formula & space group & system & method & remark & E$_{rel}$ (reference: P3m1 ordering, 25% unlike pairs) [meV per atom] \\
\hline
SnSiC2 & P3m1 & P3m1 order with 12% unlike pairs & PBE+D3 & doubtful: it includes the strain energy of another functional's geometry & 6.374 \\
GaAlN2 & P3m1 & P3m1 order with 50% unlike pairs & PBEsol & - & 1.442 \\
CdZnS$_{2}$ & P3m1, no. 156 & P3m1 order with 38% unlike pairs & r2SCAN & - & 0.122 \\